DFT results

1. Q³ α-cristobalite SiO₂(101) surface (4.9 SiOH nm⁻²), band of the O-H stretch of weakly hydrogen-bonded OH bonded to Si (the higher in wavenumber of 2 such; 2 modes per cell) at the reacting site before the step O-HfCl3* + N2H4 → O-HfCl2(NHNH2)* + HCl (earlier: HfCl4 binds at O-H and loses Cl as HCl), simulation cell of 1.6 nm²: r2SCAN+rVV10 (remark: such values missed their lab check in r2SCAN+rVV10) harmonic band position averaged over modes with intensities as weights 3780 1/cm, harmonic vibrational frequency upon H-to-D isotopic substitution 2754 1/cm
2. Si(110) surface with all other sites capped by H, band of the bend of GeH bonded to Ge and two Si (2 modes per cell) at the reacting site after the step SiH4(g) → SiH3* + H* (at two bonded surface atoms (bare Ge and bare Ge)), simulation cell of 1.3 nm²: rev-vdW-DF2 (remark: the product may have lower forms) harmonic band position averaged over modes with intensities as weights 556 1/cm
3. β-silicon nitride, O incorporated on the N sublattice neighboring O incorporated on the N sublattice (ON–ON), charge 0, C1 symmetry, local vibrational mode: the only one, an asymmetric Si-O-Si stretch: HSE06 at r2SCAN's lattice (remark: the structure may be metastable in r2SCAN; may lie within the host's longitudinal optical band) ω_harm 1166 1/cm
4. hydroxylated monoclinic HfO2(001), with 7.6 bridging OH per nm², gain peak (mostly the O-H stretch of hydrogen-bonded OH bonded to two Hf; the higher in wavenumber of 2 such) in the infrared difference spectrum (after less before, reacting groups only, field normal to the surface, 20 cm-1 line width) of the step O-H* + HfCl4 → O-HfCl3* + HCl, 1.1 nm² cell: r2SCAN+rVV10 (remark: such values missed their lab check in r2SCAN+rVV10; the product may have lower forms) harmonic vibrational wavenumber ν̃ 3536 1/cm
5. alpha-alumina (R3̄c, no. 167), H interstitial neighboring Hf incorporated on the Al sublattice (Hᵢ–Hf_Al), charge -2, C1 symmetry, local vibrational mode: the highest of 3, an asymmetric Al-H-Hf stretch: RPBE at r2SCAN's lattice ω_harm 1815 1/cm